Computed values

formula & system & theory & remark & result \\
\hline
Ti–N bond-breaking step in wet etching of surface-oxidized titanium nitride by aqueous HF with H$_3$O⁺ (Ti(OH)$_3$-NH$_2$ cluster) & 3 extra explicit H2O, [preassociated etchant] = 1 M, via initial coordination of the entering group to the metal & ωB97M-V/SMD//B3LYP-D4 & this method missed its lab check; the change with temperature is unreliable; the metal has fewer neighbors than in many solids, so may react far more easily than its film; the metal may hold too few waters; ωB97M-V's barriers on metals are below measured ones & ΔG‡ at 80 °C (maximum rise in G from the reactants or any prior minimum) 43.7 kJ mol⁻¹; base-10 logarithm of the per-bond Eyring rate in s⁻¹ at 80 °C and a pre-associated etchant concentration of 1 mol L⁻¹ 6.4 \\
H$_3$PO$_4$-assisted hydrolysis of the Si–N bond of Si(NH$_2$)$_2$-NH in the Si(NH$_2$)$_2$NH(SiH$_2$NH) ring (a silicon nitride cluster model) in aqueous solution & 3 additional explicit water molecules, 1 M etchant, associative mechanism & ωB97M-V/SMD//B3LYP-D4 & this method missed its lab check; the change with temperature is unreliable; probably overstates the barrier, as another protonated group would leave first; another path, with a much lower barrier, may be taken instead; ωB97M-V's Si-N barriers are far below those from measured etch rates & ΔG‡ at 80 °C (maximum rise in G from the reactants or any prior minimum) 85.8 kJ mol⁻¹; log10 of the pseudo-first-order Eyring rate constant per bond in s⁻¹ at 80 °C and 1 mol/L etchant 0.2; ΔG‡ at 160 °C (maximum rise in G from the reactants or any prior minimum) 86.2 kJ mol⁻¹; log10 of the pseudo-first-order Eyring rate constant per bond in s⁻¹ at 160 °C and 1 mol/L etchant 2.6 \\